DFT results

r²SCAN+rVV10 predicts that Cu2TaNiS4 in P-42m, tetragonal (remark: the magnetic order is undecided) has a net spin moment of 0.12 Bohr magnetons per atom. r²SCAN gives NaCaYTe3 in P3m1, trigonal a net spin moment of 0.00 Bohr magnetons per atom. r²SCAN gives Sc6Mn3Ni6Ir2Ga in P-3m1 (remark: the magnetic order is undecided) a net spin moment of 0.00 Bohr magnetons per atom. r²SCAN+rVV10 predicts that LaNbS4 in Pnna, orthorhombic has a net spin moment of 0.00 Bohr magnetons per atom.